First-principles data

1. monoclinic HfO2 [P21/c], vacancy of Hf next to interstitial H, charge -3, atom: Hf with 7 O at 1.94 to 2.38 Å, 2.9 Å from the defect: r²SCAN ground-state Bader charge of Hf 2.61 e, Δq_Bader(Hf) relative to the pristine bulk -0.04 e